With PBEsol, we obtain for the (100) surface of SnZn2Sb2 (I4cm) (12.5 Å film) a nearest-neighbor distance averaged over all atoms of 2.673 Å, a film thickness t from the outermost nuclear positions of 11.63 Å and a minimum atomic pair distance r_min of 2.540 Å.
Calculations on a (110) slab of tetragonal WFePt2 (P4/mmm) (7.7 Å thin film) with r2SCAN yield a nearest-neighbor distance averaged over all atoms of 2.638 Å, a film thickness t from the outermost nuclear positions of 5.738 Å and a minimum atomic pair distance r_min of 2.599 Å.
Calculations on the (010) surface of Hf2Co4Ga3 (C2/m) (8.6 Å film) with r2SCAN yield a nearest-neighbor distance averaged over all atoms of 2.473 Å, a film thickness t from the outermost nuclear positions of 6.905 Å and a minimum atomic pair distance r_min of 2.417 Å.
Calculations on a (100) slab of orthorhombic HfTi2N (Cmmm) (9.1 Å thin film) with r2SCAN yield a nearest-neighbor distance averaged over all atoms of 2.101 Å, a film thickness t from the outermost nuclear positions of 7.095 Å and a minimum atomic pair distance r_min of 2.048 Å.
With PBEsol, we obtain for a film, in (001) orientation, of La2SnO (~9 Å thick, indexed on the ordered crystal's axes, outermost La replaced by Pr) a nearest-neighbor distance averaged over all atoms of 2.558 Å, a height difference Δz between the highest and lowest atoms of 6.025 Å and a nearest-neighbour separation between a substitutional atom and the host film of 2.195 Å.
Calculations on a (0001) slab of hexagonal cobalt (P6/mmm) (4.0 Å thin film) with PBEsol yield a nearest-neighbor distance averaged over all atoms of 2.304 Å, a film thickness t from the outermost nuclear positions of 2.285 Å and a minimum atomic pair distance r_min of 2.250 Å.
Calculations on the (110) surface of SrMg2Au (Cmcm) (16.4 Å film) with r2SCAN yield a nearest-neighbor distance averaged over all atoms of 2.875 Å, a film thickness t from the outermost nuclear positions of 14.94 Å and a minimum atomic pair distance r_min of 2.700 Å.
With PBEsol, we obtain for a (101) slab of tetragonal Tl2SeCl2Br4 (I4/m) (5.8 Å thin film) a nearest-neighbor distance averaged over all atoms of 2.642 Å, a film thickness t from the outermost nuclear positions of 3.100 Å and a minimum atomic pair distance r_min of 2.405 Å.
With r2SCAN, we obtain for the (110) surface of Pt3Au (P4/mmm) (7.9 Å film) a nearest-neighbor distance averaged over all atoms of 2.759 Å, a film thickness t from the outermost nuclear positions of 6.231 Å and a minimum atomic pair distance r_min of 2.717 Å.
Calculations on a (110) slab of tetragonal Sc2FeIn (P4/mmm) (4.5 Å thin film) with r2SCAN yield a nearest-neighbor distance averaged over all atoms of 2.464 Å, a film thickness t from the outermost nuclear positions of 2.590 Å and a minimum atomic pair distance r_min of 2.280 Å.
With r2SCAN, we obtain for a (010) slab of monoclinic ZrNbNiP (P2_1/m) (8.9 Å thin film) a nearest-neighbor distance averaged over all atoms of 2.403 Å, a film thickness t from the outermost nuclear positions of 7.283 Å and a minimum atomic pair distance r_min of 2.214 Å.
With r2SCAN, we obtain for a (010) slab of monoclinic Zr2FeSi2 (C2/m) (7.7 Å thin film) a nearest-neighbor distance averaged over all atoms of 2.475 Å, a film thickness t from the outermost nuclear positions of 6.183 Å and a minimum atomic pair distance r_min of 2.301 Å.
Calculations on the (001) surface of Ti2TaW2Mo4 (C2/m) (20.1 Å film) with r2SCAN yield a nearest-neighbor distance averaged over all atoms of 2.678 Å, a film thickness t from the outermost nuclear positions of 17.93 Å and a minimum atomic pair distance r_min of 2.599 Å.
Calculations on a (100) film of YPd2Si2 (about 8 Å thick, with Ni for the outermost Pd) with PBEsol yield a nearest-neighbor distance averaged over all atoms of 2.426 Å, a height difference Δz between the highest and lowest atoms of 6.232 Å and a nearest-neighbour separation between a substitutional atom and the host film of 2.249 Å.
Calculations on a film, in (110) orientation, of MgTiCuIn (approx. thickness 11 Å, Sn instead of the outermost In) with PBEsol yield a nearest-neighbor distance averaged over all atoms of 2.668 Å, a height difference Δz between the highest and lowest atoms of 8.996 Å and a nearest-neighbour separation between a substitutional atom and the host film of 2.924 Å.
Calculations on the (001) surface of Ru5Pt4 (I4/mmm) (7.6 Å film) with r2SCAN yield a nearest-neighbor distance averaged over all atoms of 2.561 Å, a film thickness t from the outermost nuclear positions of 5.746 Å and a minimum atomic pair distance r_min of 2.496 Å.
Calculations on a (110) slab of tetragonal Zr3Pd2In (P4/mmm) (4.4 Å thin film) with r2SCAN yield a nearest-neighbor distance averaged over all atoms of 2.765 Å, a film thickness t from the outermost nuclear positions of 2.487 Å and a minimum atomic pair distance r_min of 2.663 Å.
With PBEsol, we obtain for a (010) slab of orthorhombic In4GaP4As (Imm2) (6.2 Å thin film) a nearest-neighbor distance averaged over all atoms of 2.496 Å, a film thickness t from the outermost nuclear positions of 4.824 Å and a minimum atomic pair distance r_min of 2.361 Å.
Calculations on a (100) slab of monoclinic La3Ni7Cu2 (C2/m) (4.1 Å thin film) with r2SCAN yield a nearest-neighbor distance averaged over all atoms of 2.493 Å, a film thickness t from the outermost nuclear positions of 3.082 Å and a minimum atomic pair distance r_min of 2.333 Å.
With PBEsol, we obtain for a (100) slab of orthorhombic BaMgSnAs2 (Cmc2_1) (4.5 Å thin film) a nearest-neighbor distance averaged over all atoms of 2.679 Å, a film thickness t from the outermost nuclear positions of 2.468 Å and a minimum atomic pair distance r_min of 2.547 Å.
Calculations on a (110) slab of monoclinic La3NPBi (P2_1/m) (7.7 Å thin film) with r2SCAN yield a nearest-neighbor distance averaged over all atoms of 2.596 Å, a film thickness t from the outermost nuclear positions of 7.100 Å and a minimum atomic pair distance r_min of 2.151 Å.
Calculations on a (100) slab of orthorhombic TaNb3C2 (Pmn2_1) (7.7 Å thin film) with r2SCAN yield a nearest-neighbor distance averaged over all atoms of 2.122 Å, a film thickness t from the outermost nuclear positions of 6.186 Å and a minimum atomic pair distance r_min of 2.045 Å.
Calculations on the (100) surface of YPd2Au8 (C2/m) (7.2 Å film) with r2SCAN yield a nearest-neighbor distance averaged over all atoms of 2.738 Å, a film thickness t from the outermost nuclear positions of 5.939 Å and a minimum atomic pair distance r_min of 2.656 Å.
With r2SCAN, we obtain for the (110) surface of Y5NiAu4 (P4/mmm) (5.0 Å film) a nearest-neighbor distance averaged over all atoms of 2.812 Å, a film thickness t from the outermost nuclear positions of 2.621 Å and a minimum atomic pair distance r_min of 2.578 Å.